Crystal	System	Functional	Remark	Core-level F 1s binding-energy shift (relative to F bonded to Ti in gaseous TiF4, after adding the adsorbate-free surface's work function) [eV]
pristine C54 TiSi2(001)	F atom (bonded to Ti, and to Ti of the surface; one of 2 alike) of intact adsorbed TiF4, at a coverage of 0.64/nm²	PBEsol ΔSCF on r2SCAN+rVV10 geometries	not checked against measurements; the thin slab distorts; the surface is metastable, as it has a lower form	-4.15